First-principles data

[r2SCAN on HSE06 geometries] α-aluminum(III) oxide, (F_O–Ge_Al) defect complex, charge +1, spin 1/2, about C1 symmetry, nucleus: O with 1 Ge at 1.88 Å and 3 Al at 1.89 to 2.05 Å, 1.88 Å from the atom with the most spin (remark: this charge is never the stable one): Voronoi spin population of the atom = 0.014 electrons